DFT results

Within r²SCAN, BiZr2O2 in #139 is found to have an occupation n_6s per Bi atom of 1.7, a normalized first moment of the occupied Bi 6s projected density of states about E_F of -11.67 eV, an occupation n_6p per Bi atom of 3.8, a normalized first moment of the occupied Bi 6p projected density of states about E_F of -3.00 eV, an occupation n_4d per Zr atom of 2.3 and a normalized first moment of the occupied Zr 4d projected density of states about E_F of -4.35 eV.
Within r²SCAN, YbB2O4Cl in #2 is found to have an occupation n_2p per O atom of 4.9, a DOS-weighted average of E − E_VBM over occupied O 2p states of -3.78 eV, an occupation n_3p per Cl atom of 5.4 and a DOS-weighted average of E − E_VBM over occupied Cl 3p states of -1.36 eV.
Ni5Ge3 in #65 was studied in r²SCAN, where its occupation n_3d per Ni atom equals 8.9, its normalized first moment of the occupied Ni 3d projected density of states about E_F equals -2.25 eV, its occupation n_4s per Ge atom equals 1.5, its normalized first moment of the occupied Ge 4s projected density of states about E_F equals -10.00 eV, its occupation n_4p per Ge atom equals 3.0 and its normalized first moment of the occupied Ge 4p projected density of states about E_F equals -4.94 eV.
Within r²SCAN, Zr6AuBi in #200 is found to have an occupation n_6p per Bi atom of 3.5 and a normalized first moment of the occupied Bi 6p projected density of states about E_F of -3.94 eV.
Within r²SCAN, Ti2FeCo3 in P-3m1 is found to have an occupation n_3d per Ti atom of 3.0, a normalized first moment of the occupied Ti 3d projected density of states about E_F of -2.40 eV, an occupation n_3d per Fe atom of 6.5, a normalized first moment of the occupied Fe 3d projected density of states about E_F of -3.70 eV, an occupation n_3d per Co atom of 7.8 and a normalized first moment of the occupied Co 3d projected density of states about E_F of -2.69 eV.
Within r2SCAN+rVV10, Rb2BaTlAs2 in #26 is found to have an occupation n_4p per Rb atom of 6.0, a normalized first moment of the occupied Rb 4p projected density of states about E_F of -12.77 eV, an occupation n_5p per Ba atom of 6.0, a normalized first moment of the occupied Ba 5p projected density of states about E_F of -13.70 eV, an occupation n_6s per Tl atom of 1.6 and a normalized first moment of the occupied Tl 6s projected density of states about E_F of -6.29 eV.
Fe2C2N3H3F5 in #15 was studied in r²SCAN, where its occupation n_1s per H atom equals 0.5, its normalized first moment of the occupied H 1s projected density of states about E_F equals -9.05 eV, its occupation n_2p per F atom equals 5.7 and its normalized first moment of the occupied F 2p projected density of states about E_F equals -6.04 eV.
Pt6AuIn in #123 was studied in r²SCAN, where its occupation n_5p per In atom equals 2.1 and its normalized first moment of the occupied In 5p projected density of states about E_F equals -4.81 eV.
Cs2NiPuO6 in #164 was studied in r2SCAN+U, where its occupation n_5f per Pu atom equals 4.8, its DOS-weighted average of E − E_VBM over occupied Pu 5f states equals -2.19 eV, its occupation n_2p per O atom equals 4.6 and its DOS-weighted average of E − E_VBM over occupied O 2p states equals -2.32 eV.
Cs3CrO4 in #5 was studied in r2SCAN+U, where its occupation n_5p per Cs atom equals 5.9, its DOS-weighted average of E − E_VBM over occupied Cs 5p states equals -9.57 eV, its occupation n_3d per Cr atom equals 4.0, its DOS-weighted average of E − E_VBM over occupied Cr 3d states equals -4.94 eV, its occupation n_2p per O atom equals 5.0 and its DOS-weighted average of E − E_VBM over occupied O 2p states equals -3.86 eV.
CaMgRh4 in #216 was studied in r²SCAN, where its occupation n_4d per Rh atom equals 8.4 and its normalized first moment of the occupied Rh 4d projected density of states about E_F equals -2.33 eV.
CaPd7Sb2 in #139 was studied in r²SCAN, where its occupation n_4d per Pd atom equals 9.4, its normalized first moment of the occupied Pd 4d projected density of states about E_F equals -2.97 eV, its occupation n_5s per Sb atom equals 1.6, its normalized first moment of the occupied Sb 5s projected density of states about E_F equals -10.31 eV, its occupation n_5p per Sb atom equals 3.3 and its normalized first moment of the occupied Sb 5p projected density of states about E_F equals -4.31 eV.
LaNi3Cu2 in #191 was studied in r²SCAN, where its occupation n_5d per La atom equals 2.5, its normalized first moment of the occupied La 5d projected density of states about E_F equals -3.02 eV, its occupation n_4f per La atom equals 0.2, its normalized first moment of the occupied La 4f projected density of states about E_F equals -2.04 eV, its occupation n_3d per Ni atom equals 8.9 and its normalized first moment of the occupied Ni 3d projected density of states about E_F equals -1.61 eV.
Ni2VTe3 in P21/m was studied in r2SCAN+rVV10, where its occupation n_3d per Ni atom equals 8.9, its normalized first moment of the occupied Ni 3d projected density of states about E_F equals -2.08 eV, its occupation n_3d per V atom equals 3.9, its normalized first moment of the occupied V 3d projected density of states about E_F equals -1.87 eV, its occupation n_5s per Te atom equals 1.8 and its normalized first moment of the occupied Te 5s projected density of states about E_F equals -11.68 eV.
Sr5AgAu2 in #140 was studied in r²SCAN, where its occupation n_4d per Ag atom equals 9.9, its normalized first moment of the occupied Ag 4d projected density of states about E_F equals -4.68 eV, its occupation n_5d per Au atom equals 9.9 and its normalized first moment of the occupied Au 5d projected density of states about E_F equals -4.81 eV.
La2RhSi in #11 was studied in r²SCAN, where its occupation n_5d per La atom equals 2.2, its normalized first moment of the occupied La 5d projected density of states about E_F equals -2.00 eV, its occupation n_4f per La atom equals 0.2, its normalized first moment of the occupied La 4f projected density of states about E_F equals -1.74 eV, its occupation n_4d per Rh atom equals 8.3 and its normalized first moment of the occupied Rh 4d projected density of states about E_F equals -2.71 eV.
KVO2(SeO4)·3H2O in #4 was studied in r²SCAN, where its occupation n_4p per Se atom equals 1.4, its DOS-weighted average of E − E_VBM over occupied Se 4p states equals -5.44 eV, its occupation n_2p per O atom equals 4.9 and its DOS-weighted average of E − E_VBM over occupied O 2p states equals -2.45 eV.
V6GeAs in #200 was studied in r²SCAN, where its occupation n_3d per V atom equals 4.1, its normalized first moment of the occupied V 3d projected density of states about E_F equals -1.47 eV, its occupation n_4s per Ge atom equals 1.3, its normalized first moment of the occupied Ge 4s projected density of states about E_F equals -9.71 eV, its occupation n_4p per Ge atom equals 3.3 and its normalized first moment of the occupied Ge 4p projected density of states about E_F equals -3.57 eV.
Within r²SCAN, Ta4SiC2P in #187 is found to have an occupation n_3p per P atom of 3.7 and a normalized first moment of the occupied P 3p projected density of states about E_F of -4.75 eV.
Within r²SCAN, Sc6RhIn5 in #65 is found to have an occupation n_5p per In atom of 2.5 and a normalized first moment of the occupied In 5p projected density of states about E_F of -2.82 eV.
Y4AsPSe2 in #10 was studied in r²SCAN, where its occupation n_4d per Y atom equals 2.0, its occupation n_4s per As atom equals 1.5, its normalized first moment of the occupied As 4s projected density of states about E_F equals -11.51 eV, its occupation n_4p per As atom equals 3.9, its normalized first moment of the occupied As 4p projected density of states about E_F equals -3.33 eV and its occupation n_3p per P atom equals 4.0.
LiBaSbSe3 in #55 was studied in r2SCAN+rVV10, where its occupation n_5p per Ba atom equals 6.0, its DOS-weighted average of E − E_VBM over occupied Ba 5p states equals -12.31 eV, its occupation n_5s per Sb atom equals 1.8, its DOS-weighted average of E − E_VBM over occupied Sb 5s states equals -8.33 eV, its occupation n_5p per Sb atom equals 2.7 and its occupation n_4p per Se atom equals 5.0.
V2Cr6Mn in C2/m was studied in r²SCAN, where its occupation n_3d per V atom equals 3.9, its normalized first moment of the occupied V 3d projected density of states about E_F equals -1.49 eV, its occupation n_3d per Cr atom equals 5.1, its normalized first moment of the occupied Cr 3d projected density of states about E_F equals -1.94 eV, its occupation n_3d per Mn atom equals 5.7 and its normalized first moment of the occupied Mn 3d projected density of states about E_F equals -2.52 eV.
Within r²SCAN, Mg5Pt6In in #71 is found to have an occupation n_5d per Pt atom of 9.3, a normalized first moment of the occupied Pt 5d projected density of states about E_F of -3.41 eV, an occupation n_5s per In atom of 1.3, a normalized first moment of the occupied In 5s projected density of states about E_F of -6.79 eV, an occupation n_5p per In atom of 2.6 and a normalized first moment of the occupied In 5p projected density of states about E_F of -4.23 eV.
Within r²SCAN, ZrTiTe in Pnma is found to have an occupation n_4d per Zr atom of 3.4, a normalized first moment of the occupied Zr 4d projected density of states about E_F of -2.27 eV, an occupation n_3d per Ti atom of 3.2, a normalized first moment of the occupied Ti 3d projected density of states about E_F of -1.51 eV, an occupation n_5s per Te atom of 1.6 and a normalized first moment of the occupied Te 5s projected density of states about E_F of -13.46 eV.
BaAgSeI in #166 was studied in r2SCAN+rVV10, where its occupation n_5p per I atom equals 5.7 and its DOS-weighted average of E − E_VBM over occupied I 5p states equals -1.54 eV.
Within r²SCAN, CrNi6In in P4/mmm is found to have an occupation n_5p per In atom of 2.5 and a normalized first moment of the occupied In 5p projected density of states about E_F of -4.14 eV.
Sr2MgCu4Zn3 in P-4m2 was studied in r²SCAN, where its occupation n_3d per Cu atom equals 9.9, its normalized first moment of the occupied Cu 3d projected density of states about E_F equals -3.03 eV, its occupation n_3d per Zn atom equals 10 and its normalized first moment of the occupied Zn 3d projected density of states about E_F equals -7.35 eV.
Within r2SCAN+rVV10, GaPSe2S2 in #16 is found to have an occupation n_4s per Ga atom of 1.0, a DOS-weighted average of E − E_VBM over occupied Ga 4s states of -7.50 eV, an occupation n_4p per Ga atom of 1.7, an occupation n_3p per P atom of 2.8, an occupation n_4p per Se atom of 4.4 and a DOS-weighted average of E − E_VBM over occupied Se 4p states of -2.43 eV.
La2Pd3PtIn2 in #156 was studied in r²SCAN, where its occupation n_5d per La atom equals 2.1, its normalized first moment of the occupied La 5d projected density of states about E_F equals -2.57 eV, its occupation n_4f per La atom equals 0.2, its normalized first moment of the occupied La 4f projected density of states about E_F equals -2.37 eV, its occupation n_4d per Pd atom equals 9.3 and its normalized first moment of the occupied Pd 4d projected density of states about E_F equals -3.11 eV.
Within r²SCAN, LaScGa3 in Cmcm is found to have an occupation n_5d per La atom of 2.1, a normalized first moment of the occupied La 5d projected density of states about E_F of -1.87 eV, an occupation n_4f per La atom of 0.1, a normalized first moment of the occupied La 4f projected density of states about E_F of -1.43 eV, an occupation n_3d per Sc atom of 1.6 and a normalized first moment of the occupied Sc 3d projected density of states about E_F of -1.24 eV.
Within r²SCAN, Y2Mn4Ga3C3 in #5 is found to have an occupation n_4d per Y atom of 2.2, an occupation n_3d per Mn atom of 5.6, a normalized first moment of the occupied Mn 3d projected density of states about E_F of -2.87 eV, an occupation n_4s per Ga atom of 1.0, a normalized first moment of the occupied Ga 4s projected density of states about E_F of -7.07 eV and an occupation n_4p per Ga atom of 2.4.